Simulation summary

[r2SCAN] amorphous InGaZnO4 (a-InGaZnO4), O atom (bonded to 1 In, 1 Ga and 1 Zn; 2.58 Å from the defect) at an O vacancy (charge +2; the missing O was bonded to 1 Ga and 2 Zn; nearest metals Zn at 1.9 Å, Ga at 2.1 Å, Zn at 2.6 Å, Zn at 2.8 Å and Zn at 3.3 Å) (remark: such values missed their lab check; a learned potential made the glass): ¹⁷O C_Q = 4.36 MHz, quadrupole asymmetry parameter η = 0.43